DFT results

formula; symmetry; system; functional; result
TaIr2Cu; I4/mmm; -; DFT-r2SCAN; "near-Fermi-level density of states (DOS, window half-width ≈ 0.2 eV) 0.478 states/eV per atom; average electron speed at the Fermi level 5.718 10⁵ m/s"
Ba4SbP; P4/mmm; on the lattice of Ba4AsP; r²SCAN+SOC; near-Fermi-level density of states (DOS, window half-width ≈ 0.2 eV) 0.523 states/eV per atom
palladium platinum fluoride (PdPtF6); R-3; uniaxial strain ε = -1% along [0001]; DFT-PBEsol; "near-Fermi-level density of states (DOS, window half-width ≈ 0.2 eV) 1.168 states/eV per atom; total energy per atom referenced to zero strain 0.163 meV per atom; uniaxial stress (tension positive) -0.339 GPa"
InN (indium(III) nitride); P-6m2; -; OFR2; "near-Fermi-level density of states (DOS, window half-width ≈ 0.2 eV) 0.167 states/eV per atom; average electron speed at the Fermi level 3.793 10⁵ m/s"
PtPd5As; P4/mmm; -; DFT-PBEsol; "near-Fermi-level density of states (DOS, window half-width ≈ 0.2 eV) 0.693 states/eV per atom; shear modulus (VRH average) 57.94 GPa; Young's modulus (Voigt–Reuss–Hill average) 158.2 GPa; c11 245.5 GPa; c12 179.9 GPa; c13 161.6 GPa"
Zr-Co-Zn compound ZrCoZn; Cmcm; uniaxial strain ε = -0.8% along [001]; DFT-PBEsol; "near-Fermi-level density of states (DOS, window half-width ≈ 0.2 eV) 0.589 states/eV per atom; total energy per atom referenced to zero strain 0.455 meV per atom; uniaxial stress (tension positive) -1.289 GPa"
NbAgCu4; F-43m; -; DFT-HSE06; "near-Fermi-level density of states (DOS, window half-width ≈ 0.2 eV) 0.338 states/eV per atom; shear modulus (VRH average) 68.58 GPa; Young's modulus (Voigt–Reuss–Hill average) 178.4 GPa; c11 226.1 GPa; c12 111.0 GPa; c44 77.10 GPa"
Nb-Cu compound NbCu2; I4/mmm; -; TPSS; "near-Fermi-level density of states (DOS, window half-width ≈ 0.2 eV) 0.716 states/eV per atom; average electron speed at the Fermi level 5.688 10⁵ m/s"
Cu-Co-Al compound CuCo2Al3; P4/mmm; -; DFT-PBEsol; "near-Fermi-level density of states (DOS, window half-width ≈ 0.2 eV) 0.411 states/eV per atom; shear modulus (VRH average) 100.3 GPa; Young's modulus (Voigt–Reuss–Hill average) 251.3 GPa; c11 275.9 GPa; c12 117.8 GPa; c13 128.1 GPa"
tantalum tungsten indium carbide (TaWInC); P-6m2; -; DFT-HSE06; "near-Fermi-level density of states (DOS, window half-width ≈ 0.2 eV) 0.341 states/eV per atom; shear modulus (VRH average) 97.63 GPa; Young's modulus (Voigt–Reuss–Hill average) 250.5 GPa; c11 313.1 GPa; c12 94.20 GPa; c13 154.2 GPa"
tin zinc telluride (Sn4ZnTe5); I4; -; DFT-PBEsol; "near-Fermi-level density of states (DOS, window half-width ≈ 0.2 eV) 0.143 states/eV per atom; shear modulus (VRH average) 20.57 GPa; Young's modulus (Voigt–Reuss–Hill average) 53.40 GPa; c11 94.77 GPa; c12 42.10 GPa; c13 6.39 GPa"
CaAuLi; Imm2; on the lattice of CaAuAg; DFT-r2SCAN; near-Fermi-level density of states (DOS, window half-width ≈ 0.2 eV) 0.444 states/eV per atom